r2SCAN meta-GGA gives Cu2AgZn2Ga2 in C2/m a formation enthalpy of 0.01 eV/atom.
r2SCAN meta-GGA predicts that Zr3Al2N in P4132 has a formation enthalpy of -0.97 eV/atom.